## amorphous phase of InGaZnO4 (3 K/ps quench), O atom (bonded to 2 In and 2 Zn at 1.97 to 2.16 Å), pristine, quenched model 4
LAK on r²SCAN geometries results
remark: such values missed their lab check; a learned potential made the glass
quadrupole coupling C_Q of ¹⁷O: -1.37 MHz

## amorphous In-Ga-Zn oxide (In:Ga:Zn = 1:2:1), O atom (bonded to 2 In and 2 Ga; 3.20 Å from the defect) at an O vacancy holding one H (charge -1; as H on metal; the missing O was bonded to 1 In, 1 Ga and 1 Zn; nearest metals In at 2.0 Å, Zn at 2.1 Å, Ga at 2.6 Å, Ga at 3.2 Å and Zn at 3.5 Å)
LAK on r²SCAN geometries results
remark: such values missed their lab check; a learned potential made the glass; metals trap two of the electrons, and in HSE06 such forms are almost never as stable as charge +1; includes a lasting rearrangement of the glass
quadrupole coupling C_Q of ¹⁷O: 2.64 MHz